First-principles data

- (112) tetragonal iron trialuminide surface (P42/mnm), non-spin-polarized: r2SCAN+rVV10 (remark: may be polar) surface energy 2.1 J/m²
- Na2Ni3O5 (P-1), (001) surface: r2SCAN+U+rVV10 (remark: may be polar) surface energy 0.9 J/m²
- (331) cubic zirconium surface (Fm-3m): DFT-r2SCAN surface energy 1.7 J/m² [experiment: Zr (α (hcp), P63/mmc): mean surface energy 1.9 J/m²]
- (101) tetragonal ordered ZnSn0.5Si0.5P2 surface (I-4): DFT-r2SCAN surface energy 0.9 J/m²
- (10-11) NiAs-type zirconium monotelluride surface: DFT-r2SCAN surface energy 0.8 J/m²
- (10-10) trigonal intermetallic Cr2Mn3Ga surface (P-3m1): DFT-r2SCAN surface energy 1.7 J/m²
- (100) orthorhombic intermetallic VW4Mo4 surface (Fmmm): DFT-r2SCAN surface energy 3.3 J/m²
- (11-20) trigonal intermetallic Ti3NiZn2 surface (P-3m1): r2SCAN+rVV10 surface energy 2.0 J/m²
- rhombohedral TiVO3 (titanium vanadium oxide) (R-3), (0001) surface plane: DFT-r2SCAN surface energy 1.6 J/m²
- NaTlBaO3 (C2/c), (131) surface: DFT-r2SCAN surface energy 0.6 J/m²
- SrCaAl2Si2N6 (P1), (001) surface: DFT-r2SCAN surface energy 1.5 J/m²
- (100) monoclinic potassium trimolybdate surface (C2/c): DFT-r2SCAN surface energy 0.2 J/m²